{"formula": "ScInN₂", "sg": "R3̄m, no. 166", "case": "neutral Sc(In), 32-atom cell, chemical potentials of the pure elements", "xc": "LDA", "remark": "doubtful: it includes the strain energy of another functional's geometry", "defect formation energy [eV]": -4.39}
{"formula": "GeSi₄C", "sg": "P3m1, no. 156", "case": "neutral V(Ge), 24-atom cell, chemical potentials of the pure elements", "xc": "revPBE", "remark": "doubtful: it includes the strain energy of another functional's geometry", "defect formation energy [eV]": 3.05}
{"formula": "Ru₂IrCuAl₄", "sg": "Pmmm, no. 47", "case": "neutral V(Ir), 32-atom cell, chemical potentials of the pure elements", "xc": "PBE", "defect formation energy [eV]": 1.88}
{"formula": "Co5Pd", "sg": "Cm", "case": "neutral Pd-on-Co antisite (site 2 of 5), 36-atom cell, Pd-rich", "xc": "r2SCAN", "remark": "doubtful: it includes the strain energy of another functional's geometry", "defect formation energy [eV]": 0.34}
{"formula": "WMo₂C₃", "sg": "P6̄m2, no. 187", "case": "neutral V(W), 24-atom cell, chemical potentials of the pure elements", "xc": "LAK", "remark": "doubtful: it includes the strain energy of another functional's geometry", "defect formation energy [eV]": 5.68}
{"formula": "Hf₃ZrN₄", "sg": "Cmmm, no. 65", "case": "neutral V(Zr), +0.75% biaxial strain in the (001) plane (cubic {110}), 32-atom supercell, referenced to the pure elements", "xc": "SevenNet-0 (machine-learned potential)", "defect formation energy [eV]": 2.12}
{"formula": "SnGe9", "sg": "Cm", "case": "neutral Ge vacancy (site 7 of 9), 30-atom cell, Sn-rich", "xc": "PBEsol", "remark": "doubtful", "defect formation energy [eV]": 1.66}
{"formula": "Ga₂AsSb", "sg": "P3m1, no. 156", "case": "neutral V(Ga) (next to 1 As and 3 Sb), 36-atom cell, chemical potentials of the pure elements", "xc": "PET-MAD-S 1.6 (machine-learned potential)", "defect formation energy [eV]": 2.22}
{"formula": "K₂Sb₂HfS₆", "sg": "P3̄, no. 147", "case": "neutral Sᵢ, 33-atom cell, chemical potentials of the pure elements", "xc": "LDA", "remark": "doubtful: it includes the strain energy of another functional's geometry", "defect formation energy [eV]": 0.44}
{"formula": "CdZnSeTe", "sg": "R3m, no. 160", "case": "neutral Zn(Te), 28-atom cell, chemical potentials of the pure elements", "xc": "LDA", "remark": "doubtful: it includes the strain energy of another functional's geometry", "defect formation energy [eV]": 4.48}
{"formula": "2H-CuAlO2", "sg": "P63/mmc", "case": "neutral O vacancy, 32-atom cell, from the pure elements", "xc": "AM05", "remark": "doubtful: it includes the strain energy of another functional's geometry", "defect formation energy [eV]": 5.65}
{"formula": "In3Te4", "sg": "Fd-3m", "case": "neutral C interstitial, 28-atom cell, In-rich", "xc": "r2SCAN", "remark": "doubtful: the cells may differ in a second way, such as a distortion that only some of them made, so their differences needn't come from the stated change", "defect formation energy [eV]": 3.30}
{"formula": "TaNbAl6", "sg": "P4/mmm", "case": "neutral Al vacancy (next to 8 Al, 2 Nb and 2 Ta), 32-atom cell, from the pure elements", "xc": "PBE", "defect formation energy [eV]": 2.57}
{"formula": "MgZnRh4O8", "sg": "F-43m", "case": "neutral Mg-on-Rh antisite, 28-atom cell, from the pure elements", "xc": "LAK", "remark": "doubtful: it includes the strain energy of another functional's geometry", "defect formation energy [eV]": -3.92}
{"formula": "GaAl₄As₅", "sg": "Imm2, no. 44", "case": "neutral Gaᵢ, 30-atom cell, chemical potentials of the pure elements", "xc": "PBEsol", "remark": "doubtful: it includes the strain energy of another functional's geometry", "defect formation energy [eV]": 2.86}
{"formula": "Hf₄ZrC₅", "sg": "C2/m, no. 12", "case": "neutral V(C) (next to 6 Hf), 30-atom cell, chemical potentials of the pure elements", "xc": "r2SCAN", "defect formation energy [eV]": 1.56}